Computed values

| Formula | Symmetry | Case | Functional | Result | experiment |
|---|---|---|---|---|---|
| triclinic BaLa2O4 | P1, no. 1 | - | HSEsol | calculated E_g 4.54 eV | - |
| β-NaFeO2-type ZnGeN2 | - | start: r²SCAN | GW (G0W0 from r²SCAN) | calculated E_g 3.45 eV | band gap = 3.2 eV |
| monoclinic Mg6Cd6PbSn11P24 | C2, no. 5 | - | HSEsol | cell volume per atom 24.7 Å³ per atom | - |
| (100) cubic ordered Mg0.25Zn0.75Te surface | P-43m, no. 215 | - | r²SCAN+rVV10 | surface energy σ 0.51 J m-2 | - |